{"formula": "Si2H6(ads) → SiH3SiH2(ads) + H(ads) on Mo(110) at a N(CH3)2 precoverage of 4.5 nm⁻²", "case": "1.12 nm² of surface per periodic cell", "xc": "harmonic transition-state theory on optB88-vdW//rev-vdW-DF2", "remark": "the same calculation in rev-vdW-DF2 missed its lab check on clean surfaces' barriers; it may split as it lands; the saddle is mainly another motion than the bond's breaking", "decadic logarithm of the forward rate coefficient in s⁻¹ at 200 °C": 1.0, "decadic logarithm of the forward rate coefficient in s⁻¹ at 300 °C": 2.7, "decadic logarithm of the forward rate coefficient in s⁻¹ at 400 °C": 3.9}
{"formula": "*CH3N → *CH3 + *N over Ru(0001)", "xc": "harmonic transition-state theory on RPBE//rev-vdW-DF2", "decadic logarithm of the forward rate coefficient in s⁻¹ at 200 °C": -2.1, "decadic logarithm of the forward rate coefficient in s⁻¹ at 300 °C": 0.6, "decadic logarithm of the forward rate coefficient in s⁻¹ at 400 °C": 2.5, "log10 of the reverse rate constant in s⁻¹ at 300 °C, per site at unit coverages": -0.9}
{"formula": "reaction RhO(cod)* → RhO* + cod* on Rh(111)", "case": "cod: 1,5-cyclooctadiene", "xc": "harmonic transition-state theory on RPBE//rev-vdW-DF2", "remark": "DFT didn't follow the whole path", "decadic logarithm of the forward rate coefficient in s⁻¹ at 200 °C": -9.7, "decadic logarithm of the forward rate coefficient in s⁻¹ at 300 °C": -5.7, "decadic logarithm of the forward rate coefficient in s⁻¹ at 400 °C": -2.9, "log10 of the reverse rate constant in s⁻¹ at 300 °C, per site at unit coverages": 9.4}
{"formula": "Al(C2H5)3* dissociation to Al(C2H5)2* and C2H5* on Al–Ni-terminated NiAl(110) with an adlayer of 12.8 Al atoms nm⁻²", "case": "0.94 nm² of surface per periodic cell", "xc": "harmonic transition-state theory on r2SCAN+rVV10//rev-vdW-DF2", "remark": "the same calculation in rev-vdW-DF2 missed its lab check on clean surfaces' barriers; an adsorbed state may be short-lived; no saddle, as the path falls straight to the products; may be too fast, as any rise to the separated fragments isn't counted", "decadic logarithm of the forward rate coefficient in s⁻¹ at 200 °C": 12.2, "decadic logarithm of the forward rate coefficient in s⁻¹ at 300 °C": 12.2, "decadic logarithm of the forward rate coefficient in s⁻¹ at 400 °C": 12.2}
{"formula": "*BF3 → *BF2 + *F over Ir(211)", "xc": "harmonic transition-state theory on RPBE//rev-vdW-DF2", "remark": "the reactant is unbound in this method, so this means little", "decadic logarithm of the forward rate coefficient in s⁻¹ at 200 °C": 6.4, "decadic logarithm of the forward rate coefficient in s⁻¹ at 300 °C": 7.3, "decadic logarithm of the forward rate coefficient in s⁻¹ at 400 °C": 8.0}
{"formula": "*CCCH2O → *CH2CC + *O over Cu(111)", "xc": "harmonic transition-state theory on r2SCAN+rVV10//rev-vdW-DF2", "remark": "the same calculation in rev-vdW-DF2 missed its lab check on barriers", "decadic logarithm of the forward rate coefficient in s⁻¹ at 200 °C": 4.2, "decadic logarithm of the forward rate coefficient in s⁻¹ at 300 °C": 5.8, "decadic logarithm of the forward rate coefficient in s⁻¹ at 400 °C": 7.0, "log10 of the reverse rate constant in s⁻¹ at 300 °C, per site at unit coverages": 5.8}
{"formula": "splitting of chemisorbed SiBrCl into adsorbed SiCl and a bromine adatom on Si-terminated MoSi2(112) with the tetragonal structure", "xc": "harmonic transition-state theory on RPBE//rev-vdW-DF2", "decadic logarithm of the forward rate coefficient in s⁻¹ at 200 °C": 10.5, "decadic logarithm of the forward rate coefficient in s⁻¹ at 300 °C": 10.8, "decadic logarithm of the forward rate coefficient in s⁻¹ at 400 °C": 11.1}
{"formula": "dissociation AlH2(acac)* → AlH2* + acac* on the Al/Rh-terminated RhAl(110) surface", "case": "acac: acetylacetonate", "xc": "harmonic transition-state theory on rev-vdW-DF2", "remark": "this method missed its lab check on barriers; the barrier may be too low, as DFT didn't follow the whole path", "decadic logarithm of the forward rate coefficient in s⁻¹ at 200 °C": -25.0, "decadic logarithm of the forward rate coefficient in s⁻¹ at 300 °C": -18.3, "decadic logarithm of the forward rate coefficient in s⁻¹ at 400 °C": -13.6, "log10 of the reverse rate constant in s⁻¹ at 300 °C, per site at unit coverages": -4.6, "log10 of the reaction probability per gas-surface collision at 300 °C": -8.5}
{"formula": "elementary step Mo(HBr)(NH2)Br2* → Mo(NH2)Br2* + HBr* on the Mo/N termination of β-Mo2N(001)", "xc": "harmonic transition-state theory on optB88-vdW//rev-vdW-DF2", "remark": "the same calculation in rev-vdW-DF2 missed its lab check on barriers", "decadic logarithm of the forward rate coefficient in s⁻¹ at 200 °C": 8.7, "decadic logarithm of the forward rate coefficient in s⁻¹ at 300 °C": 9.5, "decadic logarithm of the forward rate coefficient in s⁻¹ at 400 °C": 10.0, "log10 of the reverse rate constant in s⁻¹ at 300 °C, per site at unit coverages": 8.2}
{"formula": "bimolecular step Ti(N(CH3)2)2Cl2(ad) + AlCl2(ad) → Ti(N(CH3)2)2Cl(ad) + AlCl3(ad) on the Al-terminated Al3Ti(110) slab", "xc": "harmonic transition-state theory on RPBE//rev-vdW-DF2", "log₁₀(k1/s⁻¹), forward step, per site with θ = 1 for each adsorbed reactant, T = 200 °C": 7.1, "log₁₀(k1/s⁻¹), forward step, per site with θ = 1 for each adsorbed reactant, T = 300 °C": 8.0, "log₁₀(k1/s⁻¹), forward step, per site with θ = 1 for each adsorbed reactant, T = 400 °C": 8.7, "log10 of the reverse rate constant in s⁻¹ at 300 °C, per site at unit coverages": 4.1}
{"formula": "elementary step SiHBr* → SiH* + Br* on the Si-terminated (210) surface of TiSi (cell with b < c < a)", "xc": "harmonic transition-state theory on rev-vdW-DF2", "remark": "this method missed its lab check on barriers", "decadic logarithm of the forward rate coefficient in s⁻¹ at 200 °C": 11.1, "decadic logarithm of the forward rate coefficient in s⁻¹ at 300 °C": 11.4, "decadic logarithm of the forward rate coefficient in s⁻¹ at 400 °C": 11.6, "log10 of the reverse rate constant in s⁻¹ at 300 °C, per site at unit coverages": 11.5}
{"formula": "reaction Al(CH3CH(CH2)CH3)3* + ScCp2Cl* → Al(CH3CH(CH2)CH3)3Cl* + ScCp2* on Al/Sc-terminated Al3Sc(111)", "xc": "harmonic transition-state theory on rev-vdW-DF2", "remark": "this method missed its lab check on barriers; the path may rise further; only an estimate, as no saddle converged", "log₁₀(k1/s⁻¹), forward step, per site with θ = 1 for each adsorbed reactant, T = 200 °C": 6.0, "log₁₀(k1/s⁻¹), forward step, per site with θ = 1 for each adsorbed reactant, T = 300 °C": 7.2, "log₁₀(k1/s⁻¹), forward step, per site with θ = 1 for each adsorbed reactant, T = 400 °C": 8.1, "log10 of the reverse rate constant in s⁻¹ at 300 °C, per site at unit coverages": 11.1}